Calculated properties

According to r²SCAN+rVV10, the reaction Si-H* + SiMe3(NMe2) → Si-NMe2* + SiHMe3 (SiMe3(NMe2) = (dimethylamino)trimethylsilane) on H-terminated Si(100)-(2×1), one H per surface dimer atom (supercell area of 1.18 nm²) (remark: not checked against measurements) has a reaction energy from the separated reactants to the adsorbed products of -0.27 eV, a reaction energy between isolated reactants and isolated products of -0.03 eV and a by-product desorption energy of 0.25 eV. According to RPBE//rev-vdW-DF2, the surface reaction BBr* + H* → HBr* + B* on the Mo(110) surface (remark: not checked against measurements) has a ΔrE for separately adsorbed species of 1.74 eV. At the optB88-vdW//r²SCAN+rVV10 level, the reaction N-H* + HfCp(NMe2)3 → N-Hf(C5H5)(NMe2)2* + HNMe2 (HfCp(NMe2)3 = (cyclopentadienyl)tris(dimethylamido)hafnium) on non-crystalline Si3N4 with areal densities of 4.3 F and 4.3 NH per square nanometre (supercell area of 1.16 nm²) (remark: not checked against measurements; its edge-sharing tetrahedra may be unusually reactive; one patch of a glass that a learned potential made; other bonds change too; the slab has a lower form) shows a reaction energy from the separated reactants to the adsorbed products of -1.63 eV, a reaction energy between isolated reactants and isolated products of -0.72 eV and a by-product desorption energy of 0.91 eV. According to RPBE//r²SCAN+rVV10, the reaction toluidine → C7H8N* + H* (by C-H scission, on the surface's metal atoms; toluidine = p-toluidine) on clean TiN(100) surface (supercell area of 1.16 nm²) (remark: not checked against measurements) has a reaction energy to the adsorbed products relative to the separated reactants (annealed surface) of 1.20 eV. At the HSE06-D3(BJ)//r²SCAN+rVV10 level, the reaction O-H* + HfCpCl3 → O-Hf(C5H5)Cl2* + HCl (HfCpCl3 = trichloro(cyclopentadienyl)hafnium) at a full inhibitor layer of acetic acid (bound by AcOH + OH* → C2H3O2* + H2O; 3.4 per nm²) on a-SiO2 slab with 4.1 surface OH per nm² (supercell area of 1.45 nm²) (remark: not checked against measurements; one patch of a glass that a learned potential made; the slab has a lower form) shows a reaction energy from the separated reactants to the adsorbed products of 0.70 eV. At the RPBE//rev-vdW-DF2 level, *SiClN(CH3)2 → *N(CH3)2 + *SiCl on the Si-terminated (10-12) facet of TaSi2 (remark: not checked against measurements) shows a ΔrE for separately adsorbed species of -0.24 eV. At the rev-vdW-DF2 level, the reaction Ru(cymene)(chd)* + O* → Ru(cyclo[C(CH(CH2)(CH3))CHCHC(CH3)CHCH])(chd)* + OH* on Ru(10-15) (chd: 1,3-cyclohexadiene, cymene: p-cymene) (remark: this method puts whole depositions too far uphill) shows a ΔrE for separately adsorbed species of 0.47 eV. According to optB88-vdW//rev-vdW-DF2, *AlCl2 → *AlCl + *Cl over Rh(211) (remark: this method puts whole depositions too far uphill) has a ΔrE for separately adsorbed species of -0.41 eV. According to r²SCAN+rVV10//rev-vdW-DF2, the reaction (CH3)3CNH* → (CH3)3CN* + H* on Si-terminated Mo3Si(110) (remark: not checked against measurements) has a ΔrE for separately adsorbed species of 0.26 eV. According to RPBE//r²SCAN+rVV10, the etch step (*Si)2(*SiF)GeF + F(g) → (*Si)2GeF2 + *SiF• (F• breaking the Ge-Si dimer bond, from the Ge side) on Si0.5Ge0.5(100)-(2×1), with one F on each dimer atom (at a site where one Ge atom starts bonded to F at 1.74, Si at 2.40, Si at 2.41, Si at 2.46 Å, 1.22 nm² cell) (remark: not checked against measurements; one random arrangement of the alloy) has a reaction energy with the separated reactants as the zero of energy of -2.80 eV. At the optB88-vdW//r²SCAN+rVV10 level, the reaction [C5H7O2]* + Mo(PhEt)2 → [C5H7O2]Mo(PhEt)* + PhEt (Mo(PhEt)2 = bis(ethylbenzene)molybdenum) at a full inhibitor layer of acetylacetone (enol) (bound by Hacac + OH* → C5H7O2* + H2O; 3.6 per nm²) on a-Al2O3 slab with 7.2 surface OH per nm² (supercell area of 1.11 nm²) (remark: not checked against measurements; one patch of a glass that a learned potential made; the slab has a lower form) shows a reaction energy between isolated reactants and isolated products of 1.07 eV. According to rev-vdW-DF2//r²SCAN+rVV10, the reaction O-H* + O-HfBr3* → (O)2HfBr2* + HBr (later ligand exchange; following O-H* + HfBr4 → O-HfBr3* + HBr; the grafted Hf is bonded to two O and one OH of the surface) on hydroxylated monoclinic HfO2(-111), with 2.3 terminal OH and 2.3 bridging OH per nm² (1.31 nm² cell) (remark: not checked against measurements; other bonds change too) has a reaction energy including product desorption of 2.21 eV, a reaction energy with products still adsorbed of 1.69 eV and a product desorption energy of 0.52 eV. At the rev-vdW-DF2//r²SCAN+rVV10 level, the reaction Ru(tmm)(CO)3 → Ru(tmm)(CO)2* + CO (Ru(tmm)(CO)3 = tricarbonyl(trimethylenemethane)ruthenium) at a full inhibitor layer of trimethoxy(propyl)silane (bound by Si(nPr)(OMe)3 + H* → SiC5H13O2* + CH4O; 1.6 per nm²) on a-Ta2O5 slab with 4.7 surface OH per nm² (supercell area of 1.27 nm²) (remark: not checked against measurements; one patch of a glass that a learned potential made; the slab has a lower form) shows a reaction energy from the separated reactants to the adsorbed products of 0.63 eV and a reaction energy between isolated reactants and isolated products of 0.93 eV. At the RPBE//rev-vdW-DF2 level, breakdown of AlH(CH3)I already adsorbed on Al-terminated θ-CuAl2(001) into co-products AlHI* and CH3* (remark: this method puts whole depositions too far uphill) shows a ΔrE for separately adsorbed species of 0.29 eV. According to r²SCAN+rVV10, the reaction Si-N + H2 → Si-H + H-N of one molecule with one Si-N bond in hydrogenated amorphous silicon carbonitride (SiCN:H) with 39% H (modelled as Si36N22C28H54) (at one 1.77 Å bond picked as typical, with the attacked Si bonded to 1 N and 3 C, and the leaving N to 3 Si at angles of 113° and 119° to the bond) (remark: this method missed its lab check on reaction energies; the glass is a bond-switching model) has a net reaction energy E_rxn (reference: molecule in vacuum and empty glass matrix, negative values favorable) of 1.23 eV. At the optB88-vdW//rev-vdW-DF2 level, scission of AlBrI3* into AlBrI2* and I* on γ-TiAl(110) terminated by Al (remark: this method puts whole depositions too far uphill) shows a ΔrE for separately adsorbed species of -0.68 eV. According to rev-vdW-DF2//r²SCAN+rVV10, the reaction Cl* + H* → HCl(g) (recombinative desorption) with one atom from each of two neighbouring top atoms that aren't dimerised (GeH-Cl and GeH-H) on otherwise H-covered Ge(001)-2×1 under −1.5% in-plane strain (surface supercell of 2.48 nm²) (remark: not checked against measurements) has a reaction energy including product desorption of 0.48 eV, a reaction energy with products still adsorbed of 0.33 eV and a product desorption energy of 0.14 eV. According to RPBE//rev-vdW-DF2, the reaction CoCp(CO)2* → Co(CO)2* + (Cp)* on Si-terminated CoSi2(111) (remark: this method puts whole depositions too far uphill) has a ΔrE for separately adsorbed species of -0.79 eV. According to RPBE//rev-vdW-DF2, the reaction (EtCp)* → cyclo[C(CHCH3)CHCHCHCH]* + H* on Co(0001) (remark: not checked against measurements) has a ΔrE for separately adsorbed species of 0.15 eV. At the rev-vdW-DF2//r²SCAN+rVV10 level, the reaction N (adatom) + Sb (top layer) → N (top layer) + Sb (adatom) (an adatom's exchange into the top layer) on clean GaSb(110) (1.58 nm² cell) (remark: not checked against measurements; other bonds change too) shows a reaction energy (negative = exothermic) of 0.11 eV. At the r²SCAN on r²SCAN+rVV10 geometries level, the reaction Si-O + HCl → Si-Cl + H-O of one molecule with one Si-O bond in non-crystalline Si2N2O (averaged over 3 representative bonds) (remark: the same calculation in r2SCAN+rVV10 missed its lab check on reaction energies; a learned potential made the glass; many such bonds gave no path; at some sites the attacked bond doesn't fully break) shows a net reaction energy E_rxn (reference: molecule in vacuum and empty glass matrix, negative values favorable) of 1.79 eV. According to ωB97M-V//r²SCAN+rVV10, the reaction Ru(tmm)(CO)3 → Ru(tmm)(CO)2* + CO (Ru(tmm)(CO)3 = tricarbonyl(trimethylenemethane)ruthenium) at a full inhibitor layer of 3-hexyne (bound by hexyne + H* → C6H11*; 2.7 per nm²), less one molecule per cell, on a-TiO2 slab with 4.1 surface OH per nm² (supercell area of 1.46 nm²) (remark: not checked against measurements; one patch of a glass that a learned potential made) has a reaction energy from the separated reactants to the adsorbed products of 0.43 eV. According to rev-vdW-DF2, Mo(NH3)Br4* → MoBr4* + NH3* on the Mo/N-terminated β-Mo2N(001) surface (remark: this method puts whole depositions too far uphill; the program warned about an electronic state) has a ΔrE for separately adsorbed species of -0.36 eV. At the rev-vdW-DF2//r²SCAN+rVV10 level, the etch step ClF3(g) → ClF (on 1 Al) + F (on 1 Al) + F (on 2 Al) (ClF3 breaking its Cl-F bond) on bare NiAl(110) (0.92 nm² cell) (remark: not checked against measurements) shows a reaction energy with the separated reactants as the zero of energy of -6.06 eV.